the La-Ag-Au-In compound La2AgAuIn4 (Amm2) was studied in WC, where its theoretical bandgap equals 0.0 eV.
TaCo4Ge6 (I-42m) (on the lattice of HfCo4Ge6) was studied in DFT (r2SCAN) (remark: doubtful: the average over energy may be far from the value at the Fermi level itself, and can even change the other way), where its average DOS within approximately ±0.4 eV of the Fermi level equals 0.500 states/eV per atom.
W (Im-3m) was studied in DFT (LDA), where its average DOS within approximately ±0.2 eV of the Fermi level equals 0.484 states/eV per atom and its average band velocity magnitude at EF equals 7.992 10⁵ m/s.
Within DFT (r2SCAN), a freestanding sheet of zirconium silicon telluride (ZrSiTe) is found to have a theoretical bandgap of 0.0 eV.